Simulation summary

When a pair made of C on the N site and P on the Si site in β-Si₃N₄ (charge -1, spin 1/2, on the N site with 3 Si at a mean 1.74 Å, about Cs symmetry, nucleus: N with 1 P at 1.73 Å and 2 Si at 1.73 to 1.75 Å, 1.73 Å from the atom with the most spin) is calculated with HSE06 (remark: this charge is never the stable one), the principal component of A(¹⁴N) with the smallest absolute value is 9.49 MHz, the ¹⁴N A-tensor eigenvalue of intermediate magnitude is 9.75 MHz, the ¹⁴N HFC tensor principal value of greatest magnitude is 11.8 MHz and the core polarisation term of the ¹⁴N isotropic HFCC is -0.03 MHz. When B on the Si site in sinoite (Si₂N₂O) (charge 0, spin 1/2, about C1 symmetry, nucleus: N with 1 B at 1.70 Å and 2 Si at 1.79 to 1.81 Å, with the most spin) is calculated with HSE06, the principal component of A(¹⁴N) with the smallest absolute value is -7.96 MHz, the ¹⁴N A-tensor eigenvalue of intermediate magnitude is -8.14 MHz, the ¹⁴N HFC tensor principal value of greatest magnitude is 106 MHz and the core polarisation term of the ¹⁴N isotropic HFCC is -37.9 MHz.